* two-atom system of uncharged B and V in free space, lowest-energy state found, zero impact parameter, as a function of c.m. collision energy: scalar-relativistic Hartree-Fock (remark: not checked against measurements) distance of closest approach r<sub>0</sub> at E = 3 eV 1.509 Å, distance of closest approach r<sub>0</sub> at E = 10 eV 1.178 Å, distance of closest approach r<sub>0</sub> at E = 30 eV 0.929 Å, distance of closest approach r<sub>0</sub> at E = 100 eV 0.699 Å, distance of closest approach r<sub>0</sub> at E = 300 eV 0.4995 Å, distance of closest approach r<sub>0</sub> at E = 1000 eV 0.3089 Å
* sp²-bonded a-BN, one HF molecule, bottleneck geometry for a single cell: centre to nearest atom of the empty glass 1.84 Å, shortest guest–glass separation H···N 1.88 Å: rev-vdW-DF2 on r2SCAN+rVV10 geometries (remark: not checked against measurements; the glass is a bond-switching model; for the intact gas, which may also react with the glass; the gas reacts beyond the saddle) E<sub>a</sub> for permeation (highest transition state on the easiest route through the glass vs. the free gas) 2.34 eV, diffusion activation energy E<sub>D</sub> (maximum along the most favourable pathway through the glass, measured from the most stable site) 2.86 eV
* a-Ta<sub>2</sub>O<sub>5</sub> with a surface OH coverage of 4.7 per nm², reaction C6H6N* + H2O → aniline + OH* at a full inhibitor layer of aniline (bound by aniline + OH* → C6H6N* + H2O; 3.9 per nm²), 1.27 nm² supercell: r2SCAN+rVV10 (remark: one patch of a glass that a learned potential made; the slab has a lower form) d<sub>TS</sub>(H–N) of the bond formed in the reaction 1.39 Å, d<sub>TS</sub>(O–Ta) of the bond formed in the reaction 2.10 Å, O–H separation at the saddle point for the bond that breaks 1.14 Å, N–Ta separation at the saddle point for the bond that breaks 2.21 Å, C–Ta separation at the saddle point for the bond that breaks 3.33 Å, lower bound on the imaginary frequency along the reaction coordinate at the transition state 1081 cm^-1
* clean w-ZnO(10-10), reaction MoO2Cl* → MoO2* + Cl* (further dissociation; following MoO2Cl2 → MoO2Cl* + Cl*; the grafted Mo is bonded to two O of the surface), 1.34 nm² surface cell: rev-vdW-DF2//r2SCAN+rVV10 (remark: not checked against measurements) ΔE‡ 0.44 eV, backward reaction barrier 0.20 eV
* 180° wall with an (010) wall plane in the polar o-phase (Pca2_1) of ZrO<sub>2</sub>, with the tetragonal pattern reversed and the polar layers shifted by half a cell, at -1% biaxial strain across the polar axis: r2SCAN+rVV10 (remark: not checked against measurements; the cell's two walls differ) E<sub>DW</sub> 283.8 mJ/m², E<sub>b</sub> for whole-wall migration by one step, oxygen staying within its cation tetrahedron 352.6 mJ/m², zero-barrier field for whole-wall motion (T = 0 K, oxygen remaining in its tetrahedral cation cage) 16 MV/cm
* freestanding (011)-oriented HfO<sub>2</sub> thin film 8 cation layers thick, cut from the ferroelectric orthorhombic Pca2_1 phase, polar axis along c, 3 O per surface replaced by 2 F each, per 37 Å² cell: r2SCAN+rVV10 (remark: not checked against measurements; the k-mesh can miss a band edge) E<sub>vac</sub> − E<sub>CBM</sub>(bulk) at the positive polar face 3.39 eV, electron affinity (EA) based on the bulk conduction band edge, on the face with negative polarisation charge 4.54 eV
* Mo(321): cyclo[C(CH<sub>2</sub>CH<sub>3</sub>)(O)CHCHCHCHCH]* → cyclo[C(CH<sub>2</sub>CH<sub>3</sub>)(O)CCHCHCHCH]* + H*: r2SCAN+rVV10//rev-vdW-DF2 (remark: the same calculation in rev-vdW-DF2 missed its lab check) activation energy from the adsorbed reactant 0.94 eV
* near-interface oxygen vacancy in a-Al<sub>2</sub>O<sub>3</sub>/a-SiO<sub>2</sub>, at a depth of 1.7 Å in amorphous SiO<sub>2</sub> from interface 1, 2-fold coordinated by Si: HSE06 (remark: one site in one model) total spin magnetization in charge state +2 0.00 Bohr magnetons, shortest Si–Si internuclear distance across the vacancy with defect charge q = +2 5.15 Å